- Ti12C3ON2 in Cmm2, #35: r2SCAN mean distance from O to its 6 nearest neighbours 2.095 Å
- Li4Nb4S7O in Cm: r2SCAN mean distance from O to its 6 nearest neighbours 2.320 Å, mean distance from S to its 6 nearest neighbours 2.521 Å